According to r2SCAN, Ga6InZn2 (space group C2/m) has a number of electrons in occupied 4s states per Ga atom of 1.2, a Ga 4s-band center vs. EF (occupied states) of -5.96 eV, a number of electrons in occupied 4p states per Ga atom of 2.1 and a Ga 4p-band center vs. EF (occupied states) of -3.82 eV.
According to r2SCAN+rVV10, C20H20Cu5N6O14 (space group P-1) has a number of electrons in occupied 2p states per N atom of 3.3, a VBM-referenced center of mass of the occupied N 2p partial DOS of -5.59 eV, a number of electrons in occupied 1s states per H atom of 0.6 and a VBM-referenced center of mass of the occupied H 1s partial DOS of -6.64 eV.
At the r2SCAN+rVV10 level, Ba3Bi4Pd4 (space group Pmmm) shows a number of electrons in occupied 5p states per Ba atom of 6.0, a Ba 5p-band center vs. EF (occupied states) of -13.65 eV, a number of electrons in occupied 4d states per Pd atom of 9.5, a Pd 4d-band center vs. EF (occupied states) of -2.57 eV, a number of electrons in occupied 6s states per Bi atom of 1.8 and a Bi 6s-band center vs. EF (occupied states) of -10.95 eV.
At the r2SCAN level, Cu5Ni2Pd (space group C2/m) shows a number of electrons in occupied 3d states per Ni atom of 9.0, a Ni 3d-band center vs. EF (occupied states) of -1.21 eV, a number of electrons in occupied 4d states per Pd atom of 9.5, a Pd 4d-band center vs. EF (occupied states) of -3.19 eV, a number of electrons in occupied 3d states per Cu atom of 9.8 and a Cu 3d-band center vs. EF (occupied states) of -2.79 eV.
According to r2SCAN, As2LaRhRu (space group I-4m2) has a number of electrons in occupied 4d states per Rh atom of 8.2, a Rh 4d-band center vs. EF (occupied states) of -3.28 eV, a number of electrons in occupied 4s states per As atom of 1.5, an As 4s-band center vs. EF (occupied states) of -12.17 eV, a number of electrons in occupied 4p states per As atom of 3.4 and an As 4p-band center vs. EF (occupied states) of -4.51 eV.
At the r2SCAN level, GeLa6N4 (space group Cmcm) shows a number of electrons in occupied 5d states per La atom of 1.7, a La 5d-band center vs. EF (occupied states) of -2.26 eV, a number of electrons in occupied 4f states per La atom of 0.2, a La 4f-band center vs. EF (occupied states) of -2.20 eV, a number of electrons in occupied 4s states per Ge atom of 1.4 and a Ge 4s-band center vs. EF (occupied states) of -7.83 eV.
According to r2SCAN+rVV10, RbHg2InI4 (space group P1) has a number of electrons in occupied 4p states per Rb atom of 6.0, a VBM-referenced center of mass of the occupied Rb 4p partial DOS of -10.62 eV, a number of electrons in occupied 5d states per Hg atom of 10, a VBM-referenced center of mass of the occupied Hg 5d partial DOS of -4.78 eV, a number of electrons in occupied 5s states per In atom of 1.1 and a VBM-referenced center of mass of the occupied In 5s partial DOS of -6.23 eV.
At the r2SCAN+rVV10 level, C24H20Cl2N4 (space group P-1) shows a number of electrons in occupied 2p states per C atom of 2.7, a VBM-referenced center of mass of the occupied C 2p partial DOS of -4.95 eV, a number of electrons in occupied 1s states per H atom of 0.7, a VBM-referenced center of mass of the occupied H 1s partial DOS of -5.41 eV, a number of electrons in occupied 2p states per N atom of 3.5 and a VBM-referenced center of mass of the occupied N 2p partial DOS of -3.28 eV.
At the r2SCAN+rVV10 level, BaGeSc (space group P4/nmm) shows a number of electrons in occupied 5p states per Ba atom of 6.0, a Ba 5p-band center vs. EF (occupied states) of -14.40 eV, a number of electrons in occupied 3d states per Sc atom of 1.8, a Sc 3d-band center vs. EF (occupied states) of -1.76 eV, a number of electrons in occupied 4s states per Ge atom of 1.5 and a Ge 4s-band center vs. EF (occupied states) of -8.42 eV.
At the r2SCAN level, AtCa2N (space group R-3m) shows a number of electrons in occupied 2p states per N atom of 4.9, a VBM-referenced center of mass of the occupied N 2p partial DOS of -0.78 eV, a number of electrons in occupied 6p states per At atom of 5.7 and a VBM-referenced center of mass of the occupied At 6p partial DOS of -2.88 eV.
According to r2SCAN+rVV10, ORb6Te2 (space group P-3m1) has a number of electrons in occupied 4p states per Rb atom of 6.0, a VBM-referenced center of mass of the occupied Rb 4p partial DOS of -11.19 eV, a number of electrons in occupied 2p states per O atom of 5.4, a VBM-referenced center of mass of the occupied O 2p partial DOS of -0.11 eV, a number of electrons in occupied 5s states per Te atom of 1.8 and a VBM-referenced center of mass of the occupied Te 5s partial DOS of -9.11 eV.
According to r2SCAN, Ga3In2Sr3 (space group Cmcm) has a number of electrons in occupied 4p states per Ga atom of 2.6 and a Ga 4p-band center vs. EF (occupied states) of -1.94 eV.
At the r2SCAN level, Ba2GeSn3Zn4 (space group P-4m2) shows a number of electrons in occupied 5p states per Ba atom of 6.0, a Ba 5p-band center vs. EF (occupied states) of -13.77 eV, a number of electrons in occupied 3d states per Zn atom of 10, a Zn 3d-band center vs. EF (occupied states) of -7.55 eV, a number of electrons in occupied 5s states per Sn atom of 1.7 and a Sn 5s-band center vs. EF (occupied states) of -7.40 eV.
At the r2SCAN level, Fe4Ni5Rh4 (space group I4/m) shows a number of electrons in occupied 3d states per Fe atom of 6.5, a Fe 3d-band center vs. EF (occupied states) of -3.51 eV, a number of electrons in occupied 3d states per Ni atom of 8.8, a Ni 3d-band center vs. EF (occupied states) of -2.30 eV, a number of electrons in occupied 4d states per Rh atom of 8.4 and a Rh 4d-band center vs. EF (occupied states) of -2.83 eV.
According to r2SCAN, At2O6Zn (space group P21) has a number of electrons in occupied 3d states per Zn atom of 9.9, a VBM-referenced center of mass of the occupied Zn 3d partial DOS of -4.15 eV, a number of electrons in occupied 6p states per At atom of 2.0, a VBM-referenced center of mass of the occupied At 6p partial DOS of -5.13 eV, a number of electrons in occupied 2p states per O atom of 5.0 and a VBM-referenced center of mass of the occupied O 2p partial DOS of -2.48 eV.
According to r2SCAN+rVV10, CaRb4S12U3 (space group Im-3m) has a number of electrons in occupied 4p states per Rb atom of 6.0, a VBM-referenced center of mass of the occupied Rb 4p partial DOS of -10.19 eV, a number of electrons in occupied 6d states per U atom of 3.0, a number of electrons in occupied 5f states per U atom of 2.8, a VBM-referenced center of mass of the occupied U 5f partial DOS of -1.65 eV and a number of electrons in occupied 3p states per S atom of 4.5.
At the r2SCAN+rVV10 level, BiBr6Fr2Rb (space group P21/c) shows a number of electrons in occupied 4p states per Rb atom of 6.0, a VBM-referenced center of mass of the occupied Rb 4p partial DOS of -9.23 eV, a number of electrons in occupied 6s states per Bi atom of 2.0, a VBM-referenced center of mass of the occupied Bi 6s partial DOS of -9.06 eV, a number of electrons in occupied 6p states per Bi atom of 2.0 and a number of electrons in occupied 4p states per Br atom of 5.6.
At the r2SCAN+rVV10 level, Ag2Br6Cs2Pb (space group C2/m) shows a number of electrons in occupied 5p states per Cs atom of 6.0, a VBM-referenced center of mass of the occupied Cs 5p partial DOS of -7.54 eV, a number of electrons in occupied 4d states per Ag atom of 9.9, a VBM-referenced center of mass of the occupied Ag 4d partial DOS of -2.69 eV, a number of electrons in occupied 6s states per Pb atom of 2.0 and a VBM-referenced center of mass of the occupied Pb 6s partial DOS of -6.82 eV.
At the r2SCAN+rVV10 level, NaSbSnTe3 (space group P3m1) shows a number of electrons in occupied 5s states per Sn atom of 1.9, a VBM-referenced center of mass of the occupied Sn 5s partial DOS of -6.01 eV, a number of electrons in occupied 5p states per Sn atom of 2.0, a number of electrons in occupied 5s states per Sb atom of 1.9, a VBM-referenced center of mass of the occupied Sb 5s partial DOS of -8.84 eV and a number of electrons in occupied 5p states per Sb atom of 2.7.
According to r2SCAN, CuIn3La2 (space group Pmm2) has a number of electrons in occupied 5s states per In atom of 1.1, an In 5s-band center vs. EF (occupied states) of -5.77 eV, a number of electrons in occupied 5p states per In atom of 2.2 and an In 5p-band center vs. EF (occupied states) of -2.03 eV.
According to r2SCAN, double perovskite IrLiO6Pr2 has a number of electrons in occupied 5d states per Pr atom of 1.2, a VBM-referenced center of mass of the occupied Pr 5d partial DOS of -3.89 eV, a number of electrons in occupied 5d states per Ir atom of 6.3, a VBM-referenced center of mass of the occupied Ir 5d partial DOS of -4.54 eV, a number of electrons in occupied 2p states per O atom of 4.9 and a VBM-referenced center of mass of the occupied O 2p partial DOS of -3.42 eV.
At the r2SCAN level, RhPdGa2 (space group P4/mmm) shows a number of electrons in occupied 4d states per Rh atom of 8.4, a Rh 4d-band center vs. EF (occupied states) of -2.97 eV, a number of electrons in occupied 4d states per Pd atom of 9.2, a Pd 4d-band center vs. EF (occupied states) of -4.14 eV, a number of electrons in occupied 4s states per Ga atom of 1.0 and a Ga 4s-band center vs. EF (occupied states) of -7.93 eV.
At the r2SCAN level, Ti3GaH (space group Pm-3m) shows a number of electrons in occupied 3d states per Ti atom of 3.0, a Ti 3d-band center vs. EF (occupied states) of -1.54 eV, a number of electrons in occupied 4s states per Ga atom of 1.2, a Ga 4s-band center vs. EF (occupied states) of -7.02 eV, a number of electrons in occupied 4p states per Ga atom of 2.8 and a Ga 4p-band center vs. EF (occupied states) of -2.62 eV.
According to r2SCAN, Ag5AuF8 (space group I-4) has a number of electrons in occupied 4d states per Ag atom of 9.9, a VBM-referenced center of mass of the occupied Ag 4d partial DOS of -1.29 eV, a number of electrons in occupied 5d states per Au atom of 8.7, a VBM-referenced center of mass of the occupied Au 5d partial DOS of -4.66 eV, a number of electrons in occupied 2p states per F atom of 5.6 and a VBM-referenced center of mass of the occupied F 2p partial DOS of -4.26 eV.
At the r2SCAN level, GaHfTa (space group Fmmm) shows a number of electrons in occupied 5d states per Hf atom of 3.1, a Hf 5d-band center vs. EF (occupied states) of -1.72 eV, a number of electrons in occupied 5d states per Ta atom of 3.9, a Ta 5d-band center vs. EF (occupied states) of -1.60 eV, a number of electrons in occupied 4s states per Ga atom of 1.0 and a Ga 4s-band center vs. EF (occupied states) of -7.02 eV.
According to r2SCAN, O5Pr2S2Ti2 (space group I4/mmm) has a number of electrons in occupied 3p states per S atom of 4.7 and a VBM-referenced center of mass of the occupied S 3p partial DOS of -1.58 eV.
At the r2SCAN+rVV10 level, BiS2Tl (space group R-3m) shows a number of electrons in occupied 3p states per S atom of 4.7 and a VBM-referenced center of mass of the occupied S 3p partial DOS of -2.73 eV.
According to r2SCAN, Cr5S8Sr (space group Cm) has a number of electrons in occupied 3d states per Cr atom of 4.7, a Cr 3d-band center vs. EF (occupied states) of -3.23 eV, a number of electrons in occupied 3p states per S atom of 4.8 and a S 3p-band center vs. EF (occupied states) of -4.28 eV.
According to r2SCAN+rVV10, Ca6IrSb2 (space group P-62m) has a number of electrons in occupied 5d states per Ir atom of 8.8, an Ir 5d-band center vs. EF (occupied states) of -1.99 eV, a number of electrons in occupied 5s states per Sb atom of 1.8, a Sb 5s-band center vs. EF (occupied states) of -9.52 eV, a number of electrons in occupied 5p states per Sb atom of 4.9 and a Sb 5p-band center vs. EF (occupied states) of -2.65 eV.
At the r2SCAN+rVV10 level, C4H15N9O12 (space group P-1) shows a number of electrons in occupied 2p states per C atom of 2.5, a VBM-referenced center of mass of the occupied C 2p partial DOS of -5.53 eV, a number of electrons in occupied 1s states per H atom of 0.5, a VBM-referenced center of mass of the occupied H 1s partial DOS of -7.70 eV, a number of electrons in occupied 2p states per O atom of 4.5 and a VBM-referenced center of mass of the occupied O 2p partial DOS of -3.81 eV.
At the r2SCAN+U level, Ni2O6PdTi (space group R3) shows a number of electrons in occupied 3d states per Ni atom of 8.2, a VBM-referenced center of mass of the occupied Ni 3d partial DOS of -2.74 eV, a number of electrons in occupied 4d states per Pd atom of 7.9, a VBM-referenced center of mass of the occupied Pd 4d partial DOS of -4.01 eV, a number of electrons in occupied 3d states per Ti atom of 1.9 and a VBM-referenced center of mass of the occupied Ti 3d partial DOS of -3.97 eV.
At the r2SCAN+rVV10 level, Cl5CsHgPb (space group C2/c) shows a number of electrons in occupied 5p states per Cs atom of 6.0, a VBM-referenced center of mass of the occupied Cs 5p partial DOS of -6.63 eV, a number of electrons in occupied 6s states per Pb atom of 2.0, a VBM-referenced center of mass of the occupied Pb 6s partial DOS of -5.99 eV, a number of electrons in occupied 6p states per Pb atom of 1.2 and a number of electrons in occupied 5d states per Hg atom of 10.